Calculated properties

| Compound | Symmetry | Case | Method | Remark | Result | measured |
|---|---|---|---|---|---|---|
| NbMo8 | I4/mmm | - | r2SCAN+D3(BJ) | - | volume 15.7 Å³/atom | - |
| alpha-quartz O<sub>2</sub>Si | - | - | DD-r2SCANH | - | calculated band gap E<sub>g</sub> 10.36 eV | band gap 8.9 eV (hexagonal, direct) |
| Br<sub>6</sub>IrK<sub>2</sub> | C2/m | neutral Br<sub>Ir</sub> center, 36-site supercell | DFT (LDA) | - | density of states N(E) averaged over approximately E<sub>F</sub> ± 0.4 eV 0.526 states/eV per atom; largest on-site spin moment 0.002 μ_B | - |
| B<sub>4</sub>GaP<sub>4</sub>Sb | I-4 | - | DD-r2SCANH | - | calculated maximum bandgap in the neighbourhood of the Fermi energy 1.725 eV; calculated gap between the highest occupied and lowest unoccupied levels 1.725 eV | - |
| perovskite CaCrO<sub>3</sub> | - | (0 0 1) facet, 7.8 Å thick film | DFT-PBEsol | not the ground state | surface energy σ 1.11 J/m² | - |
| A15 AuV<sub>3</sub> | - | Y<sub>Au</sub> center, substitution level 1/8 | DFT (LDA) | - | density of states N(E) averaged over approximately E<sub>F</sub> ± 0.4 eV 1.402 states/eV per atom | - |
| AgSe2O5 | P-1 | neutral Se vacancy (site 2 of 2), 32-atom cell | rVV10 | - | mean outward relaxation of the nearest neighbours around the defect -0.167 Å; maximum displacement of a host atom from its unrelaxed position 1.287 Å | - |
| Al<sub>5</sub>In<sub>2</sub>Sb<sub>7</sub> | I-4m2 | Cd<sub>Al</sub> center (site 3 of 3), substitution level 1/10 | DFT-PBEsol | - | substitution energy 0.66 eV | - |
| BaCoO<sub>8</sub>Te<sub>2</sub> | C2/m | (1 0 0) facet, 8.5 Å thick film | HISS | - | conduction band minimum below the vacuum level 4.47 eV | - |
| Te<sub>4</sub>Ti<sub>5</sub> | I4/m | (1 0 1) facet, 13.8 Å thick film | vdW-DF3-opt1 | doubtful: it includes the strain energy of another functional's geometry | surface energy σ 1.36 J/m² | - |
| Hf<sub>2</sub>PtSe<sub>6</sub>Te<sub>2</sub>V | Pm | - | r2SCAN+D3(BJ) | - | mean separation ⟨d⟩ between platinum and its 6 closest neighbors 2.597 Å; mean separation ⟨d⟩ between vanadium and its 6 closest neighbors 2.597 Å | - |
| PdFe5Pt | Cm | - | DFT-r2SCAN | - | density of states N(E) averaged over approximately E<sub>F</sub> ± 0.4 eV 0.626 states/eV per atom; degree of spin polarisation around E<sub>F</sub> -61.26 %; largest on-site spin moment 2.979 μ_B | - |